First-principles data

compound & case & functional & remark & jump distance [Å] & largest net host-atom displacement for the hop across the barrier [Å] & activation energy for that single hop out of the shallower well (coarser computational settings) [eV] & ETS − E(deeper site) for that single hop at coarser settings [eV] \\
\hline
SnO2 glass & one Kr atom, at one cell's bottleneck, in a ring of 6 Sn and 6 O atoms, centred 1.59 Å from the nearest atom of the undisturbed glass, closest contact Kr to O 2.48 Å & r²SCAN+rVV10 & a learned potential made the glass; bonds of the glass change; a lower path may be missing & 3.0 & 1.6 & 0.62 & 2.98 \\
amorphous SiO2 with one OH group per six Si atoms (Si36O75H6 model) & one NH3 molecule, at one cell's bottleneck, centred 2.04 Å from the nearest atom of the undisturbed glass, closest contact H to O 2.18 Å & r²SCAN+rVV10 & the glass is a bond-switching model; one of the path's saddles is unconfirmed, so the barrier may be too low; a lower path may be missing & 2.6 & 1.5 & 0.18 & 0.25 \\
Nb2O5 glass & one N2 molecule, at one cell's bottleneck, in a ring of 7 Nb and 7 O atoms, centred 1.93 Å from the nearest atom of the undisturbed glass, closest contact N to O 2.31 Å & r²SCAN+rVV10 & a learned potential made the glass; bonds of the glass change & 7.7 & 0.5 & 0.51 & 2.19 \\
TiSi2O6 glass & one Ne atom, at one cell's bottleneck, in a ring of 3 Ti, 4 Si and 7 O atoms, centred 2.04 Å from the nearest atom of the undisturbed glass, closest contact Ne to O 2.32 Å & r²SCAN+rVV10 & a learned potential made the glass & 4.9 & 0.0 & 0.51 & 0.52 \\
As2Se3 glass & one HF molecule, at one cell's bottleneck, centred 1.81 Å from the nearest atom of the undisturbed glass, closest contact H to Se 2.14 Å & r²SCAN+rVV10 & a learned potential made the glass; a lower path may be missing & 3.5 & 0.9 & 0.16 & 0.36 \\
Sc2O3 glass & one He atom, at one cell's bottleneck, in a ring of 4 Sc and 4 O atoms, centred 1.51 Å from the nearest atom of the undisturbed glass, closest contact He to Sc 2.15 Å & r²SCAN+rVV10 & a learned potential made the glass; bonds of the glass change; a lower path may be missing & 3.9 & 1.7 & 0.56 & 1.60 \\
GeSe2 glass & one CO2 molecule, at one cell's bottleneck, centred 1.75 Å from the nearest atom of the undisturbed glass, closest contact C to Se 2.99 Å & r²SCAN+rVV10 & a learned potential made the glass; counted from a lower form of the glass & 2.3 & 1.2 & 0.03 & 0.33 \\
LaAlO3 glass & one He atom, at one cell's bottleneck, in a ring of 2 Al, 2 La and 4 O atoms, centred 1.2 Å from the nearest atom of the undisturbed glass, closest contact He to O 2.18 Å & r²SCAN+rVV10 & a learned potential made the glass; bonds of the glass change & 4.4 & 0.2 & 0.59 & 0.99 \\